Within ωB97X-D3(BJ), the pre-reaction complex of the gas-phase ligand exchange RhF$_{6}$ + SiCl$_{4}$ → RhClF$_{5}$ + SiCl$_{3}$F (quartet electronic state) is found to have a r(Si–F) for the bond made in the reaction of 1.78 Å and a Si–F Mayer BO (bond made in the reaction) of 0.65.
Yttrium substituting for zirconium paired with interstitial hydrogen in HfZrO$_{4}$ (Pc) (polar orthorhombic phase, Hf and Zr in alternate (001) planes, charge +1, spin 1/2, about C1 symmetry, nucleus: Y with 8 O at 2.14 to 3.02 Å and 1 H at 2.74 Å, part of the defect, 2.4 Å from the atom with the most spin) was studied in PBEsol on HSE06 geometries (remark: a lower, rearranged state exists), where its ∫(ρ↑ − ρ↓) dV over the atom's Voronoi cell equals 0.000 electrons.
Within r²SCAN+rVV10, a capacitor at V = 0 (film: wurtzite Al$_{0.67}$Sc$_{0.33}$N (0001), both electrodes: TiN (111) with Ti termination) (8 cation planes thick, ordered alloy with zigzag chains of the rarer cation, rock-salt TiN strained to fit the film, single domain, with Al in place of the metal of the electrode's first plane at its top interface, polarized away from the top interface) (remark: not checked against measurements; the electrode is strained by up to 5.6%; an interface reacted) is found to have a normal component of the zero-field polarization for the geometry of the film's central layers, measured from the centrosymmetric layered hexagonal structure of 111.3 μC/cm2, an electric flux density D at mid-thickness of the film of 114.5 μC/cm2 and a mid-film ε$_{⊥}$ (vs. bulk clamped to the film's in-plane lattice) of 0.7 %.
Boron substituting for gallium paired with oxygen substituting for arsenic in zincblende GaAs (charge -1, Cs symmetry, local vibrational mode: the 2nd highest of 4) was studied in r2SCAN meta-GGA, where its harmonic frequency equals 548 cm⁻¹, its harmonic frequency calculated in the 64-atom host supercell with one k-point equals 553 cm⁻¹, its harmonic vibrational frequency with the defect's ¹¹B replaced by ¹⁰B equals 572 cm⁻¹ and its harmonic LVM frequency with the defect's ¹⁶O replaced by ¹⁸O equals 547 cm⁻¹.
gas-phase ligand exchange between GeH$_{2}$(CH$_{2}$CH$_{3}$)$_{2}$ and Zn(C$_{2}$H$_{5}$)$_{2}$ to form GeH(CH$_{2}$CH$_{3}$)$_{3}$ and ZnH(C$_{2}$H$_{5}$) was studied in transition-state theory with Eckart tunneling on ωB97M-V//ωB97X-D3(BJ) (remark: not checked against measurements), where its base-10 logarithm of the limiting high-pressure rate constant k$_{∞}$ in cm³ molecule⁻¹ s⁻¹ at 100 °C equals -34.8, its base-10 logarithm of the limiting high-pressure rate constant k$_{∞}$ in cm³ molecule⁻¹ s⁻¹ at 200 °C equals -30.9, its base-10 logarithm of the limiting high-pressure rate constant k$_{∞}$ in cm³ molecule⁻¹ s⁻¹ at 300 °C equals -28.3 and its base-10 logarithm of the limiting high-pressure rate constant k$_{∞}$ in cm³ molecule⁻¹ s⁻¹ at 400 °C equals -26.5.
Within r2SCAN meta-GGA, Pb-doped InP (F-43m, 3.1×10²⁰ cm⁻³, 1.56% of In sites substituted) (dopants: neutral and periodic, lattice: undoped r2SCAN+rVV10, site symmetry: -43m) (remark: not checked against measurements) is found to have an average first-shell distance around lead of 2.697 Å, a Pb displacement from the substitutional site of 0.00 Å, a total magnetic moment per dopant of 0.92 μB and a mean undoped-host bond length at the substitution site of 2.549 Å.
CoCp2 adsorbed on bare θ-TaN(0001), ending in Ta (molecularly adsorbed at 1.12 per nm²) was studied in vdW-DF2 (remark: partly dissociated, with a bond stretched by over 18%; the surface is metastable, as it has a lower form), where its shortest Co_ads–Ta_surf bond distance equals 2.50 Å.
Within RPBE on r²SCAN geometries, substitutional Zr on the Mo site in amorphous Mo$_{2}$C (averaged over sites) (remark: not checked against measurements; a learned potential made the glass) is found to have a substitution energy relative to bulk Zr and bulk Mo of -0.37 eV.
Within r2SCAN meta-GGA, an O atom (bonded to 2 In and 2 Zn; 3.22 Å from the defect) at an O vacancy with one H 2.6 Å away (charge +1; as H on metal; the missing O was bonded to 1 In and 3 Zn; the metals nearest to the vacant site are Zn at 2.4 Å, Zn at 2.6 Å, Zn at 2.7 Å, In at 2.9 Å and Zn at 3.1 Å) in amorphous InZnO_x (In/Zn = 1/5) (remark: not checked against measurements; a learned potential made the glass; includes a lasting rearrangement of the glass; without the cell's charged background, about 0.2 eV higher per unit of positive charge; with the core hole its sign may differ) is found to have a ΔE$_{B}$(O 1s, initial state) with respect to the pristine-film O average of 0.20 eV and an initial-state oxygen 1s core-electron binding energy minus that of the same atom without the defect of 0.16 eV.
the aqueous cleavage of the Ge-O bond of Ge(OGeH3)(OH)2-OGeH3 (a cluster model of GeO2) by HF2⁻ (3 further explicit waters, etchant at 1 mol/L, associative path) was studied in ωB97M-V/SMD//B3LYP-D4 (remark: this method missed its lab check), where its gas-phase electronic energy component of the Gibbs free energy of activation at 25 °C equals -124.7 kJ mol⁻¹, its ΔΔG‡_solv (continuum model, 25 °C) equals 83.0 kJ mol⁻¹, its ZPE contribution to ΔG‡ at 25 °C equals 12.8 kJ mol⁻¹, its thermal enthalpy correction to ΔG‡ (excluding ZPE) at 25 °C equals -2.1 kJ mol⁻¹ and its contribution of the entropy of activation to ΔG‡ at 25 °C (−TΔS‡) equals 61.0 kJ mol⁻¹.
Within DFT (PBEsol), the band of the S-H stretch of weakly hydrogen-bonded SH2 bonded to Zn (the lower in wavenumber of 2 such; one mode per cell) at the reacting site after the step S-H* + MoO2Cl2 → S-MoO2Cl* + HCl on ZnS(110) (B3 structure) with a partially dissociated H$_{2}$S layer (1:1 with surface Zn, one-third present as SH + H) (1.2 nm² per periodic cell) (remark: not checked against measurements; the product may have lower forms) is found to have an I$_{IR}$ per cell (E ⊥ surface) of 49 km/mol.
Within r²SCAN molecular dynamics, one impact of a neutral 25 eV Ar atom on reconstructed F-terminated a-Al$_{2}$O$_{3}$ surface (incident along the surface normal, impact point 0.1 Å from the centre of the widest gap among the topmost atoms, path 0.39 Å from Al at 1.4 Å below the top and 1.55 Å from O at 0.9 Å below the top, substrate at 0 K, depths relative to the highest host atom, positive downward) (remark: one trajectory, not a mean; a learned potential made the glass) is found to have a projectile d$_{NN}$ (t = 55.5 fs) of 2.57 Å, a projectile d$_{NN}$ (t = 76.1 fs) of 2.98 Å, a projectile d$_{NN}$ (t = 118.1 fs) of 3.41 Å, a projectile d$_{NN}$ (t = 138.3 fs) of 3.55 Å, a projectile d$_{NN}$ (t = 158 fs) of 3.40 Å and a projectile d$_{NN}$ (t = 199.7 fs) of 3.68 Å.
Within DFT (PBEsol), ML SnTe (structure type: SnS) (at +4% biaxial strain, in a form that is relaxed from a start with the two planes slid opposite ways, and the metals close together between the chalcogens, on the polar form's lattice) (remark: not checked against measurements; the gap closes, so it's sensitive to the k-mesh) is found to have an E$_{tot}$ w.r.t. the polar form of 235.14 meV per 4-atom cell.
Within HSE06 on r²SCAN+rVV10 geometries, Na-Al co-doped wurtzite ZnO with 8.33% Na and 8.33% Al on the cation sites (stress-free, one Zn$_{40}$Na$_{4}$Al$_{4}$O$_{48}$ SQS, homogeneous ferroelectric reversal along the path through the layered-hexagonal nonpolar reference) (remark: not checked against measurements) is found to have a ΔE$_{sw}$ (switching barrier) of 89.4 meV per formula unit.
Within DD-PBE0 on HSE06 geometries, a substitutional molybdenum atom in diamond (C) (charge +1, spin 1/2, about C2v symmetry, nucleus: Mo with 12 C at 1.85 to 2.57 Å, part of the defect and with the most spin) (remark: not checked against measurements) is found to have a C$_{Q}$(⁹⁵Mo) of -5.24 MHz.
the reaction Ni(CH2CHCH2)(Cp)* → Ni(CH2CHCH)(Cp)* + H* on Al-terminated NiAl(100) was studied in harmonic transition-state theory on rev-vdW-DF2 (remark: this method missed its lab check on barriers; the barrier may be too low, as DFT didn't follow the whole path), where its decadic logarithm of the forward rate coefficient in s⁻¹ at 200 °C equals 5.1, its decadic logarithm of the forward rate coefficient in s⁻¹ at 300 °C equals 6.4, its decadic logarithm of the forward rate coefficient in s⁻¹ at 400 °C equals 7.3, its log10 of the reverse rate constant in s⁻¹ at 300 °C, per site at unit coverages equals 3.0 and its log10 of the reaction probability per gas-surface collision at 300 °C equals 0.0.